DFT results

Ca$_{5}$Mg (P$\bar{6}$2m), neutral magnesium monovacancy, Ca-rich environment, 36 atoms per supercell; GGA-PBEsol; E$_{f}$ 1.2 eV
GdFe$_{2}$B$_{2}$ (I4/mmm), neutral antisite gadolinium on the iron sublattice, 25 atoms per supercell, pure elements as reference; GGA-PBEsol; E$_{f}$ 4.5 eV
Fe3S8 (R-3), neutral S vacancy (3-fold site), 33-atom cell, S-rich; PET-OMat-S (machine-learned potential); E$_{f}$ 1.9 eV
CaCuBN (P4/nmm), neutral Cu vacancy, 32-atom cell, from the pure elements; MS1 (remark: doubtful: it includes the strain energy of another functional's geometry); E$_{f}$ 0.9 eV